{"compound": "clean MgO(100)", "system": "ligand transfer O* + COCl2 → O-COCl* + Cl*, which hands Cl to a top Mg atom (originally bonded to 5 O), 1.41 nm^2 surface supercell", "method": "rev-vdW-DF2//r²SCAN+rVV10", "remark": "not checked against measurements", "energy of adsorption before the reaction step (negative if bound) [eV]": -0.37, "reaction energy from the separated reactants to the product [eV]": -1.22}
{"compound": "Ru", "space_group": "P63/mmc", "system": "interstitial C paired with Ta substituting for Ru, supercell of 96 sites, pair distance 2.12 Å, 4 shared host neighbours, C with 5 neighbouring Ru", "method": "RPBE on rescaled r²SCAN geometries", "remark": "not checked against measurements", "binding energy of the complex (positive if association is favoured) [eV]": 0.218}
{"compound": "gaseous Mo(PMe3)2", "system": "name: bis(trimethylphosphine)molybdenum", "method": "G0W0@ωB97X-D3(BJ)//ωB97X-D3(BJ)", "remark": "not checked against measurements", "IE of occupied level 1, numbered from the top with degenerate levels merged [eV]": 3.6, "IE of occupied level 2, numbered from the top with degenerate levels merged [eV]": 5.3, "IE of occupied level 3, numbered from the top with degenerate levels merged [eV]": 5.7, "IE of occupied level 4, numbered from the top with degenerate levels merged [eV]": 6.1, "IE of occupied level 5, numbered from the top with degenerate levels merged [eV]": 8.7, "IE of occupied level 6, numbered from the top with degenerate levels merged [eV]": 8.9}
{"compound": "hexagonal GaN", "system": "B substitutional on Ga paired with a Sc substitutional on Ga, charge +1, spin 1/2, about Cs symmetry, nucleus: B with 3 N at 1.49 to 1.53 Å, part of the defect, 2.82 Å from the atom with the most spin", "method": "HSE06", "remark": "in a test radical the isotropic part was over 25% off the all-electron value", "A(¹¹B) principal value (smallest in magnitude) [MHz]": -0.89, "¹¹B principal hyperfine component A_2 (intermediate in magnitude) [MHz]": -0.95, "principal ¹¹B hyperfine coupling constant with the largest absolute value [MHz]": 1.04, "core-polarization correction to the ¹¹B Fermi-contact hyperfine coupling [MHz]": 0.74}
{"compound": "β-Si3N4", "space_group": "P63/m", "system": "antisite Si on the N sublattice paired with a Ti substitutional on Si, most stable geometry for each charge state", "method": "HSE06", "remark": "the spin is unsure; not checked against measurements", "Ω_rel for q = +2 with E_F at the valence-band maximum [Å^3]": 3.0, "charge-state +2 relaxation volume, Fermi level pinned to the conduction band edge [Å^3]": 7.5}
{"compound": "product complex of the vapor-phase ligand redistribution HfCl4 + In(CH3)3 → Hf(CH3)Cl3 + In(CH3)2Cl", "system": "singlet state", "method": "r²SCAN-D4//ωB97X-D3(BJ)", "remark": "not checked against measurements", "enthalpy relative to the separated reactants at 298 K [kJ/mol]": -73.1}
{"compound": "zircon-type HfSiO4", "system": "F substitutional on O paired with a F substitutional on O, charge +1, spin 1/2, about C2 symmetry, nucleus: F with 1 Si at 1.79 Å and 2 Hf at 2.22 to 2.35 Å, part of the defect, 1.79 Å from the atom with the most spin, mean of 2 alike", "method": "PBEsol on HSE06 geometries", "remark": "this charge is never the stable one; in a test radical the isotropic part was over 25% off the all-electron value", "isotropic ¹⁹F hyperfine coupling constant [MHz]": 911, "axial component b of the fluorine-19 hyperfine interaction (A∥ = a_iso + 2b) [MHz]": 144}
{"compound": "α-Al2O3", "space_group": "R-3c", "system": "La on Al's site next to Si on Al's site, charge -1, C1 symmetry", "method": "RPBE at r²SCAN's lattice", "average Si–O bond length over 3 bonds to the defect Si [Å]": 1.714}
{"compound": "wurtzite ZnO", "system": "N substitutional on O paired with a S substitutional on O, charge 0, spin 1/2, about Cs symmetry, nucleus: Zn with 1 N at 1.97 Å and 3 O at 2.00 Å, 1.97 Å from the atom with the most spin", "method": "r²SCAN on HSE06 geometries", "remark": "the isotropic part lacks core polarization", "isotropic part of the zinc-67 hyperfine coupling [MHz]": -17.2, "axial hyperfine parameter b(⁶⁷Zn) (where A∥ = a + 2b) [MHz]": 3.14}
{"compound": "BP", "space_group": "F-43m", "experiment": "band gap = 2.0 eV (adamantine, 300 K)", "method": "r2SCAN", "remark": "on a k-mesh that may miss the band edges", "calculated bandgap [eV]": 1.41}
{"compound": "unpassivated Re(0001) surface", "system": "reaction WF6 → WF5* + F* (dissociative adsorption), periodic surface cell, 1.05 nm²", "method": "r²SCAN+rVV10", "remark": "this method missed its lab check on barriers; a barrierless path may exist; a higher saddle may lie on the way; the saddle covers only a later part of the step", "E_a (relative to the path's starting point) [eV]": 0.02, "apparent barrier referenced to separated reactants [eV]": -1.24, "overall reaction barrier, maximum energy rise from any state to a subsequent state [eV]": 0.02}
{"compound": "TaN", "space_group": "P-62m", "system": "interstitial I, another low site, I takes a site of N and pushes that atom out, I next to 5 Ta and 5 N, host Ta/N displaced off the lattice sites, 0.41 Å from the nearest ideal N site", "method": "r2SCAN", "remark": "rough, from a coarse k-mesh", "trace of the relaxation volume tensor [Å^3]": 28.5}